DFT results

[r2SCAN+rVV10] film of Ag2F(01-11) [P-3m1] on YH2(111) [Fm-3m]: ideal work of separation (W_sep) = 2.46 J/m^2, smallest cross-interface atomic separation = 2.13 Å, contact potential difference Φ(Ag2F) − Φ(YH2) = 1.80 eV